Calculated properties

compound & system & theory & remark & log10 of the forward rate constant in s⁻¹ (200 °C, per site at unit coverages) & log10 of the forward rate constant in s⁻¹ (300 °C, per site at unit coverages) & log10 of the forward rate constant in s⁻¹ (400 °C, per site at unit coverages) \\
\hline
RhCl(PF₃)₂* + Al* → Rh(PF₃)₂* + AlCl* on Rh(111) predosed to 11.4 Al per nm² & surface cell area 1.57 nm² & harmonic transition-state theory on RPBE//rev-vdW-DF2 & the surface itself rearranges; the layer rearranges into a lower form than its reference; an adsorbed state may be short-lived; it may split as it lands; the layer has a lower arrangement that the search missed; the layer rearranges into a higher form than its reference, and a lower one may exist; the search may have missed a lower arrangement of the layer; no saddle, as the path falls straight to the products; may be too fast, as any rise to the separated fragments isn't counted & 11.2 & 11.4 & 11.6 \\